DFT results

Task: estimate the ωB97M-V//ωB97X-D3(BJ) result for the gas-phase dissociative electron attachment e⁻ + ZnMe(iBu) → Zn(iBu) + CH3⁻ (remark: not checked against measurements).
Answer: 0 K thermochemical limit for the reaction 3.08 eV

Q: What does PBE0-D3(BJ)//ωB97X-D3(BJ) give for dissociative electron attachment to gas-phase TiF2 yielding TiF⁻ + F (remark: not checked against measurements)?
A: The 0 K thermochemical limit for the reaction is 5.45 eV.

Task: estimate the ωB97M-V//ωB97X-D3(BJ) result for the gas-phase ion-pair formation e⁻ + Zn(allyl) → Zn⁺ + allyl⁻ + e⁻ (remark: not checked against measurements).
Answer: 0 K thermochemical limit for the reaction 8.98 eV

Q: What does ωB97M-V//ωB97X-D3(BJ) give for the gas-phase ion-pair formation e⁻ + ZrCpBr2 → ZrBr2⁺ + Cp⁻ + e⁻ (remark: not checked against measurements)?
A: The 0 K thermochemical limit for the reaction is 10.18 eV.

Task: estimate the r²SCAN-D4//ωB97X-D3(BJ) result for the gas-phase dissociative electron attachment e⁻ + AlCl(OH) → Al(OH) + Cl⁻ (remark: not checked against measurements).
Answer: 0 K thermochemical limit for the reaction -0.25 eV

Q: What does ωB97M-V//ωB97X-D3(BJ) give for the gas-phase dissociative ionization e⁻ + GeH(NMe2)2 → Ge(NMe2)2 + H⁺ + 2 e⁻ (remark: not checked against measurements)?
A: The 0 K thermochemical limit for the reaction is 14.72 eV.

Task: estimate the r²SCAN-D4//ωB97X-D3(BJ) result for the VBr2 + O⁺ + 2e⁻ channel in the electron ionization of gas-phase VOBr2 (remark: not checked against measurements).
Answer: 0 K thermochemical limit for the reaction 19.92 eV

Task: estimate the ωB97M-V//ωB97X-D3(BJ) result for the gas-phase dissociative ionization e⁻ + IrCl(CO)3 → Ir(CO)3⁺ + Cl + 2 e⁻ (remark: not checked against measurements).
Answer: 0 K thermochemical limit for the reaction 11.58 eV

Task: estimate the B2GP-PLYP-D3(BJ)//ωB97X-D3(BJ) result for the gas-phase dissociative electron attachment e⁻ + GeH3(iBu) → GeH3 + iBu⁻ (remark: not checked against measurements).
Answer: 0 K thermochemical limit for the reaction 3.21 eV

Q: What does CCSD(T)//ωB97X-D3(BJ) give for the gas-phase dissociative ionization e⁻ + Te(NMe2)2 → Te(NMe2)⁺ + NMe2 + 2 e⁻ (remark: not checked against measurements)?
A: The 0 K thermochemical limit for the reaction is 9.19 eV.

Q: What does PBE0-D3(BJ)//ωB97X-D3(BJ) give for the gas-phase ion-pair dissociation e⁻ + AsOF3 → AsOF2⁺ + F⁻ + e⁻ (remark: not checked against measurements)?
A: The 0 K thermochemical limit for the reaction is 11.98 eV.

Q: What does PBE0-D3(BJ)//ωB97X-D3(BJ) give for the gas-phase ion-pair formation e⁻ + NbFCl4 → NbCl4⁺ + F⁻ + e⁻ (remark: not checked against measurements)?
A: The 0 K thermochemical limit for the reaction is 8.96 eV.

Task: estimate the B2GP-PLYP-D3(BJ)//ωB97X-D3(BJ) result for the Si(OH)2 + Cl⁺ + 2e⁻ channel in the electron ionization of gas-phase SiCl(OH)2 (remark: not checked against measurements).
Answer: 0 K thermochemical limit for the reaction 15.60 eV

Task: estimate the ωB97M-V//ωB97X-D3(BJ) result for the gas-phase dissociative ionization e⁻ + MoEtCl3 → MoCl3⁺ + C2H5 + 2 e⁻ (remark: not checked against measurements).
Answer: 0 K thermochemical limit for the reaction 11.23 eV

Q: What does r²SCAN-D4//ωB97X-D3(BJ) give for the reaction POBr2(g) + e⁻ → PBr2⁺(g) + O(g) + 2e⁻ (remark: not checked against measurements)?
A: The 0 K thermochemical limit for the reaction is 13.49 eV.

Q: What does r²SCAN-D4//ωB97X-D3(BJ) give for the production of SiH3⁻ plus O2 by dissociative attachment of a free electron to vapor-phase SiH3OO (parent molecule: silylperoxyl radical) (remark: not checked against measurements)?
A: The 0 K thermochemical limit for the reaction is 0.54 eV.

Q: What does PBE0-D3(BJ)//ωB97X-D3(BJ) give for the gas-phase ion-pair formation e⁻ + MoCpMe(CO) → MoCpMe⁻ + CO⁺ + e⁻ (remark: not checked against measurements; a ground state's spin is unsure)?
A: The 0 K thermochemical limit for the reaction is 15.36 eV.

Q: What does PBE0-D3(BJ)//ωB97X-D3(BJ) give for the gas-phase dissociative ionization e⁻ + SiMe2(OH)2 → SiMe(OH)2⁺ + CH3 + 2 e⁻ (remark: not checked against measurements)?
A: The 0 K thermochemical limit for the reaction is 10.29 eV.

Q: What does B2GP-PLYP-D3(BJ)//ωB97X-D3(BJ) give for the SnBrI + Br⁺ + 2e⁻ channel in the electron ionization of gas-phase SnBr2I (remark: not checked against measurements)?
A: The 0 K thermochemical limit for the reaction is 13.15 eV.

Q: What does CCSD(T)//ωB97X-D3(BJ) give for the gas-phase dissociative ionization e⁻ + toluene → Ph + CH3⁺ + 2 e⁻?
A: The 0 K thermochemical limit for the reaction is 14.19 eV.

Q: What does B2GP-PLYP-D3(BJ)//ωB97X-D3(BJ) give for the gas-phase dissociative ionization e⁻ + ZrCp(NH2)3 → Zr(NH2)3 + Cp⁺ + 2 e⁻ (remark: not checked against measurements)?
A: The 0 K thermochemical limit for the reaction is 12.47 eV.

Q: What does ωB97M-V//ωB97X-D3(BJ) give for the gas-phase dissociative electron attachment e⁻ + PdH(acac) → Pd(acac) + H⁻ (acac: acetylacetonato) (remark: not checked against measurements)?
A: The 0 K thermochemical limit for the reaction is 1.40 eV.

Task: estimate the CCSD(T)//ωB97X-D3(BJ) result for the polar dissociation of an isolated Fe(CO)4 molecule to Fe(CO)3⁻ and CO⁺ by electron impact (remark: not checked against measurements; a ground state's spin is unsure; spin-contaminated).
Answer: 0 K thermochemical limit for the reaction 13.85 eV

Q: What does CCSD(T)//ωB97X-D3(BJ) give for the gas-phase dissociative ionization e⁻ + SiCl3(OMe) → SiCl3⁺ + OCH3 + 2 e⁻ (remark: not checked against measurements)?
A: The 0 K thermochemical limit for the reaction is 12.96 eV.

Q: What does CCSD(T)//ωB97X-D3(BJ) give for dissociative electron attachment to gas-phase WOBr yielding WBr⁻ + O (remark: not checked against measurements; some of this molecule's thresholds have a large triples correction; a ground state's spin is unsure)?
A: The 0 K thermochemical limit for the reaction is 5.87 eV.

Q: What does ωB97M-V//ωB97X-D3(BJ) give for the GeF2Cl + Cl⁻ channel of DEA to gaseous GeF2Cl2 (remark: not checked against measurements)?
A: The 0 K thermochemical limit for the reaction is 0.32 eV.

Task: estimate the B2GP-PLYP-D3(BJ)//ωB97X-D3(BJ) result for the gas-phase dissociative electron attachment e⁻ + InMe2Cl → InMeCl⁻ + CH3 (remark: not checked against measurements).
Answer: 0 K thermochemical limit for the reaction 0.49 eV

Q: What does PBE0-D3(BJ)//ωB97X-D3(BJ) give for the gas-phase dissociative electron attachment e⁻ + AlHFCl → AlHF⁻ + Cl (remark: not checked against measurements)?
A: The 0 K thermochemical limit for the reaction is 3.73 eV.

Task: estimate the PBE0-D3(BJ)//ωB97X-D3(BJ) result for the reaction InI3(g) + e⁻ → InI2⁺(g) + I(g) + 2e⁻ (remark: not checked against measurements).
Answer: 0 K thermochemical limit for the reaction 9.95 eV

Q: What does PBE0-D3(BJ)//ωB97X-D3(BJ) give for the CoH + H⁻ channel of DEA to gaseous CoH2 (remark: not checked against measurements)?
A: The 0 K thermochemical limit for the reaction is 1.78 eV.

Task: estimate the PBE0-D3(BJ)//ωB97X-D3(BJ) result for the gas-phase ion-pair formation e⁻ + InMe3 → InMe2⁺ + CH3⁻ + e⁻ (remark: not checked against measurements).
Answer: 0 K thermochemical limit for the reaction 8.48 eV

Task: estimate the r²SCAN-D4//ωB97X-D3(BJ) result for the CFI2 + I⁻ channel of DEA to gaseous CFI3 (remark: not checked against measurements).
Answer: 0 K thermochemical limit for the reaction -1.39 eV